formula	space group	method	compression modulus [GPa]
V2MnSn2Si4	C2, #5	PET-OMat-S (machine-learned potential)	123
Co2Al3Si	Fd-3m, #227	PET-OMat-S (machine-learned potential)	144
Ca6SeTeS4	C2, #5	DFT-PBEsol	55
V5W2Cr	I4/mmm, #139	DFT-PBEsol	236